First-principles data

Ba$_3$In$_2$O$_5$Te (space group P4/mmm) | HSE06 | energy of formation: -2.1 eV/atom
La$_{17}$Sc$_6$SbO$_{36}$ (space group P1), (101) surface | PBEsol (remark: may be polar) | surface energy: 1.0 J/m2
LaAgO$_2$ (space group R$\bar{3}$m) | r2SCANh | energy of formation: -2.4 eV/atom
ZnMoO4 (space group P2/c) | DD-r2SCANH with spin-orbit coupling | excess of the least direct gap over the band gap by DD-r2SCANH: 0.02 eV